First-principles data

N at an interstitial site (N_i) in AlNi3 (space group Pm-3m) (P_N2 = 1 bar, solid solution only, compounds not considered) was studied in DFT (r2SCAN) (remark: not checked against measurements; run without spin, though r2SCAN would give the crystal moments), where its log₁₀ solubility of N (N/host atomic ratio) at 400 °C equals -3.4 and its log₁₀ solubility of N (N/host atomic ratio) at 800 °C equals -4.0.
Within RPBE on rescaled r2SCAN geometries, N at an interstitial site (N_i) in AlTa2C (space group P63/mmc) (p(NH3) = p(H2) = 1 bar, assuming no compound formation) (remark: not checked against measurements; beyond the dilute limit, so only a formal value) is found to have a log₁₀ solubility of N (N/host atomic ratio) at 100 °C of 6.2, a log₁₀ solubility of N (N/host atomic ratio) at 400 °C of 3.7 and a log₁₀ solubility of N (N/host atomic ratio) at 800 °C of 2.7.